First-principles data

crystal	system	functional	remark	result
cation-deficient wurtzite Al0.75Sc0.25N with 2.08% of cation sites vacant to compensate Zr on 6.25% of cation sites	(0001) epitaxial film, biaxial strain of +1%, alloy modelled by one Al32Sc12Zr3N48 SQS, spatially uniform P reversal passing through hexagonal BN-like layers	HSE06 on r2SCAN+rVV10 geometries	-	calculated energy band gap (at the transition state) 2.7 eV
bilayer of PtSSe (S-Pt-Se from the bottom) in AbC BaC stacking	sites labeled bottom to top, uppercase for anions and lowercase for cations	HSE06 on r2SCAN+rVV10 geometries	not checked against measurements	calculated energy band gap 1.4 eV
w-AlN:Y with Y at 8.33% of cation sites	(0001) epitaxial film, biaxial strain of -3%, alloy modelled by one Al44Y4N48 SQS, spatially uniform P reversal passing through hexagonal BN-like layers	HSE06 on r2SCAN+rVV10 geometries	the band's highest image may be no saddle	calculated energy band gap (at the transition state) 3.6 eV
perovskite-type BaTiO3 containing 2 K on Ba sites and 2 Nb on Ti sites per 8 formula units	Cm (No. 8), one SQS, σij = 0	DD-PBE0 on r2SCAN+rVV10 geometries	not checked against measurements	calculated energy band gap 3.5 eV
1L MgCl2 on 1L GaS with parallel alignment and AbbA-CaB stacking order	stacking listed bottom to top, anions in uppercase, layers strained to a common in-plane lattice constant	HSE06 on r2SCAN+rVV10 geometries	not checked against measurements	calculated energy band gap 3.2 eV
polar orthorhombic (Pca21) Hf0.5Zr0.5O2 with Ce on 12.5% of the cation sites	(001) film at +2% biaxial strain, one quasi-random Hf14Zr14Ce4O64 cell, uniform polarization reversal with oxygen crossing the cation planes, through Pbcm	HSE06 on r2SCAN+rVV10 geometries	-	calculated energy band gap (at the transition state) 3.5 eV
perovskite PbTiO3	(110) film at -2% biaxial strain, space group Pm	DD-PBE0 on r2SCAN+rVV10 geometries	not checked against measurements	calculated energy band gap 2.8 eV
planar-constrained hexagonal h-GaN with 8.33% of the cations replaced by Ca and 8.33% by Sn	fully relaxed, single Ga40Ca4Sn4N48 SQS	DFT (PBEsol)	the same calculation in HSE06 missed its lab check	calculated energy band gap (counting any defect levels) 0.8 eV
planar-constrained hexagonal h-AlN with 16.7% of the cations replaced by Zn and 16.7% by Hf	wz (0001) in-plane lattice, ε∥ = -2%, 1 SQS, Al32Zn8Hf8N48	DFT (LDA)	the same calculation in HSE06 missed its lab check	calculated energy band gap (counting any defect levels) 1.2 eV
3.12 cat.% Mg-doped tetragonal ZrO2 (P42/nmc) with 1.56% compensating plus 1.56% uncompensated vacancies on the O sites	fully relaxed, single Zr31MgO62 SQS	HSE06 on r2SCAN+rVV10 geometries	not checked against measurements	calculated energy band gap (counting any defect levels) 2.0 eV
Mn-substituted ZnO in the rocksalt structure (Mn cation-site fraction 4.17%)	fully relaxed, single Zn46Mn2O48 SQS	DFT (PBEsol)	the same calculation in HSE06 missed its lab check	calculated energy band gap (counting any defect levels) 0.0 eV
cation-anion co-doped m-HfO2 (P21/c), La on 3.12% of cation sites, H on 1.56% of anion sites	fully relaxed, single Hf31LaO63H SQS	hybrid DFT (HSE06)	not checked against measurements	calculated energy band gap (counting any defect levels) 5.8 eV
polar orthorhombic (Pca21) ZrO2 with uncompensated vacancies on 3.12% of the O sites	clamped to the polar phase's (111) plane at 0% biaxial strain, in its own lowest orientation, Zr32O62 cell	DFT (LDA)	not checked against measurements	calculated energy band gap (counting any defect levels) 1.2 eV
antipolar o-Hf0.5Zr0.5O2 (Pbca) with uncompensated V_O on 3.12% of O sites	film constrained in plane to the (001) net of the polar phase, biaxially strained by -2%, own lowest-energy orientation, alloy modeled by one Hf16Zr16O62 SQS	DFT (LDA)	not checked against measurements	calculated energy band gap (counting any defect levels) 1.3 eV
polar orthorhombic (Pca21) HfO2 with Lu on 6.25% of the cation sites and compensating vacancies on 1.56% of the O sites	(111) film at +2% biaxial strain, one quasi-random Hf30Lu2O63 cell	HSE06 on r2SCAN+rVV10 geometries	not checked against measurements	calculated energy band gap (counting any defect levels) 5.0 eV
monoclinic ZrO2, space group P21/c, with Mg on 6.25% and W on 6.25% of cation sites	fully relaxed, single Zr28Mg2W2O64 SQS	hybrid DFT (HSE06)	not checked against measurements	calculated energy band gap (counting any defect levels) 4.0 eV
SrO in the rock-salt structure with Mg occupying 4 of the 16 Sr sites in the cell	one SQS realization, zero-stress geometry, s.g. P1	DD-PBE0 on r2SCAN+rVV10 geometries	not checked against measurements	calculated energy band gap 5.7 eV
rock salt AlN with In on 8.33% of the cation sites and Lu on 8.33% of the cation sites	stress-free, one quasi-random Al40In4Lu4N48 cell	HSE06 on r2SCAN+rVV10 geometries	this method missed its lab check	calculated energy band gap (counting any defect levels) 4.5 eV
wurtzite ZnS with Cd on 8.33% of the cation sites	stress-free, one quasi-random Zn44Cd4S48 cell, uniform polarization reversal through the layered hexagonal structure	HSE06 on r2SCAN+rVV10 geometries	-	calculated energy band gap (at the transition state) 2.6 eV
t-phase ZrO2 (space group P42/nmc) with 6.25 cation% Ca and 12.5 cation% Nb	fully relaxed, single Zr26Nb4Ca2O64 SQS	hybrid DFT (HSE06)	not checked against measurements; the tetragonal cell is distorted, and is tetragonal only on average	calculated energy band gap (counting any defect levels) 4.9 eV
wurtzite AlN with Ca on 8.33% of the cation sites and Hf on 8.33% of the cation sites	(0001) film at 0% biaxial strain, one quasi-random Al40Ca4Hf4N48 cell, uniform polarization reversal through the layered hexagonal structure	HSE06 on r2SCAN+rVV10 geometries	-	calculated energy band gap (at the transition state) 2.9 eV
planar-constrained hexagonal h-GaN with 4.17% of the cations replaced by Be and 4.17% by Zr	fully relaxed, single Ga44Be2Zr2N48 SQS	r2SCAN+rVV10	the same calculation in HSE06 missed its lab check	calculated energy band gap (counting any defect levels) 1.9 eV
zinc blende Zn0.67Mg0.33O with Ca on 16.7% of the cation sites	stress-free, one quasi-random Zn24Mg16Ca8O48 cell	HSE06 on r2SCAN+rVV10 geometries	this method missed its lab check	calculated energy band gap (counting any defect levels) 3.5 eV
Ba-doped Sr4Ti3O10 (Ruddlesden-Popper phase, 1 Sr replaced per 2 formula units)	stress-free, space group Amm2	HSE06 on r2SCAN+rVV10 geometries	not checked against measurements	calculated energy band gap 3.4 eV
O-deficient, N-doped monoclinic Hf0.5Zr0.5O2 (P21/c), 3.12% of anion sites holding N and 1.56% of O sites empty for charge neutrality	film constrained in plane to the (111) net of the polar phase, biaxially strained by 0%, own lowest-energy orientation, alloy modeled by one Hf16Zr16O61N2 SQS	DFT (r2SCAN)	not checked against measurements; the monoclinic phase is strongly distorted	calculated energy band gap (counting any defect levels) 3.8 eV
planar-constrained hexagonal h-AlN with 8.33% of the cations replaced by Mg and 8.33% by Ti	wz (0001) in-plane lattice, ε∥ = +2%, 1 SQS, Al40Mg4Ti4N48	HSE06 on r2SCAN+rVV10 geometries	this method missed its lab check	calculated energy band gap (counting any defect levels) 2.2 eV
monoclinic (P21/c) Hf0.5Zr0.5O2 with Sr on 6.25% of the cation sites and compensating vacancies on 3.12% of the O sites	clamped to the polar phase's (111) plane at +2% biaxial strain, in its own lowest orientation, one quasi-random Hf15Zr15Sr2O62 cell	HSE06 on r2SCAN+rVV10 geometries	not checked against measurements	calculated energy band gap (counting any defect levels) 5.3 eV
rock-salt GaN co-doped with 4.17 at.% Ca and 4.17 at.% Sn (cation basis)	fully relaxed, single Ga44Ca2Sn2N48 SQS	HSE06 on r2SCAN+rVV10 geometries	this method missed its lab check	calculated energy band gap (counting any defect levels) 1.7 eV
HfO2 (polar orthorhombic Pca2₁) doped with Gd on 12.5% of the cation sublattice and charge-balanced by vacancies on 3.12% of O sites	film orientation (001), biaxial strain 0%, one Hf28Gd4O62 SQS, switching path: uniform, via Pbcm, oxygen through the cation planes	HSE06 on r2SCAN+rVV10 geometries	4f levels left out	calculated energy band gap (at the transition state) 4.8 eV
anatase TiO2 with 2 W_Ti + 1 Ti vacancy per 16 f.u.	space group C2, fully optimized lattice, most stable atomic arrangement found	DFT (PBEsol)	not checked against measurements	calculated energy band gap 1.9 eV
ZrO2 (polar orthorhombic Pca2₁) doped with Zn on 3.12% of the cation sublattice and charge-balanced by vacancies on 1.56% of O sites	film constrained in plane to the (111) net of the polar phase, biaxially strained by -2%, own lowest-energy orientation, alloy modeled by one Zr31ZnO63 SQS	DFT (PBEsol)	not checked against measurements	calculated energy band gap (counting any defect levels) 3.5 eV
tetragonal (P42/nmc) HfO2 with Ca on 3.12% of the cation sites and Nb on 6.25% of the cation sites	stress-free, one quasi-random Hf29Nb2CaO64 cell	HSE06 on r2SCAN+rVV10 geometries	not checked against measurements; the tetragonal cell is distorted, and is tetragonal only on average	calculated energy band gap (counting any defect levels) 4.8 eV